compound & case & theory & remark & non-dissociative adsorption energy (negative if bound) [eV] \\
\hline
Cu (111), bare & trimethoxy(propyl)silane adsorbed, simulation cell cross-section 1.48 nm² & rev-vdW-DF2//r2SCAN+rVV10 & this method missed its lab check on desorption & -0.89 \\
bare W(110) & tetraisopropoxohafnium adsorbed on a full inhibitor layer of aniline (bound by aniline → C6H6N* + ½ H2; 2.0 per nm²), less one molecule per cell,, 1.48 nm² cell & optB88-vdW//r2SCAN+rVV10 & not checked against measurements & -3.04 \\